DFT results

When CaW2O7 (space group Cmc21) is calculated with G0W0 from r²SCAN (with r²SCAN's spin-orbit coupling added), the computed direct QP gap (G₀W₀+SOC) is 3.71 eV and the computed difference between the direct and fundamental band gaps (G0W0+SOC) is 0.53 eV.

We ran HSE06 on LiAu7Al2 (space group I4/mmm) and found that its computed VBM–CBM gap is 0.00 eV.

When the (11-20) face of Cd2 Mn1 Te3 (space group No. 156) is calculated with r2SCAN, the ionisation energy is 5.61 eV.

We ran r²SCAN+rVV10 on the (010) face of In1 S3 Sc1 (space group No. 36) and found that its surface energy γ is 0.15 J/m2.

When the (211) surface of NiAl2O4 (space group Imma) is calculated with r²SCAN+U, the surface energy γ is 1.71 J/m2.

We ran r2SCAN on the (211) surface of brownmillerite Sr2In2O5 (space group Ima2) and found that its surface energy γ is 1.21 J/m2.

When Li2MnO2 (space group P-3m1) is calculated with PBEsol+DMFT at 600 K, the share of a single magnetic ion species in the poorer gap edge's states by dynamical mean field theory (DMFT) is 0.00 %.

We ran r2SCAN on the (113) face of In4 Pd15 Zr1 (space group No. 123) and found that its surface energy γ is 1.51 J/m2.

We ran G0W0 from HSE06 on Al1 O3 V1 (space group No. 161) (start: HSE06) and found that its E_g (G0W0/HSE06) is 3.61 eV, its smallest direct QP gap between same-spin bands from one-shot GW on HSE06 is 3.61 eV, its CBM exchange splitting (G0W0, HSE06 starting point) is 1.02 eV and its valence band edge spin splitting (HSE06+G0W0) is 2.67 eV.

We ran r²SCAN+D4 on C12 F10 Te1 (space group No. 4) and found that its enthalpy of formation is -0.72 eV per atom.

When Ti5O2 (space group C2/c) is calculated with r2SCAN, the rigidity modulus is 89 GPa and the Young's modulus of elasticity is 228 GPa.

When SnVO4 (space group I41md) (start: HSE06) is calculated with spin-polarised G0W0 from HSE06 (with r²SCAN+U's spin-orbit coupling added), the SOC-corrected G₀W₀ bandgap (HSE06 starting point) is 2.82 eV, the conduction-band-edge exchange splitting ΔE_ex (G₀W₀/HSE06 + SOC) is 0.00 eV and the energy of the lowest unoccupied d state above the CBM (G0W0 on HSE06, with SOC) is 0.00 eV.

When the (010) face of Co1 V5 (space group No. 65) is calculated with r2SCAN, the surface energy γ is 2.61 J/m2.

When the (111) face of Sb1 Sn1 Ti1 (space group No. 70) is calculated with r2SCAN, the electron work function is 4.48 eV.

When Co13Ni3 (space group Amm2) is calculated with r2SCAN, the bulk modulus K is 226 GPa.

We ran r2SCAN on Ga2 Mn5 Si1 (space group No. 139) and found that its enthalpy of formation is -0.21 eV per atom.

We ran r²SCAN+rVV10 on the (01-18) face of In1 Sb1 Te1 Zn1 (space group No. 160) and found that its surface energy γ is 0.47 J/m2.

When Hf3 Pt4 Sb4 (space group No. 121) is calculated with r2SCAN, the V/N is 22.9 Å3/atom.

When Mn1 O2 Sr1 (space group No. 13) is calculated with r2SCAN, the rigidity modulus is 43 GPa and the Young's modulus of elasticity is 111 GPa.

When S (space group No. 148) is calculated with r²SCAN+rVV10, the magnetic moment is 0.00 μB/atom.

We ran r2SCAN on melilite Sr2CoGe2O7 and found that its enthalpy of formation is -2.29 eV per atom.

When Co2Al5 (space group P63/mmc) is calculated with PBEsol, the enthalpy of formation is -0.47 eV per atom. As measured, it has a formation enthalpy of -70 kcal/mol (298 K).

We ran r²SCAN+rVV10 on In3 S1 (space group No. 166) and found that its magnetic moment is 0.00 μB/atom.

When Ag1 Al1 Cd2 S4 (space group No. 121) is calculated with HSE06, with r²SCAN's spin-orbit correction, the computed absorber band gap in the cell is 2.50 eV.